KRb2F3 (space group I4/mmm, tetragonal) / DFT (r2SCAN) / volume 29.1 Å³/atom
Ag3PdNi (space group P2/m, monoclinic) / hybrid DFT (HSE06) (remark: doubtful) / volume 16.1 Å³/atom
Sn3Pb3S2Se4 (space group C2, monoclinic) / AM05 / volume 26.5 Å³/atom
Ba2Zn4AlGaIn2 (space group Amm2) / hybrid DFT (HSE06) / volume 24.5 Å³/atom
YAl2 (space group P6/mmm, hexagonal), under biaxial strain of -2% in the (0001) plane / MACE-MPA-0 (machine-learned potential) / volume 20.4 Å³/atom
La2AgAuIn2Ga4 (space group C2, monoclinic), under biaxial strain of +0.8% in the (001) plane / PET-OMat-S (machine-learned potential) / volume 23.0 Å³/atom
Co4NiPtGa6 (space group I4/mmm), at 5 GPa / DFT (r2SCAN) / volume 11.9 Å³/atom
TiVB4 (space group Immm, orthorhombic) / r2SCAN+SOC / volume 8.1 Å³/atom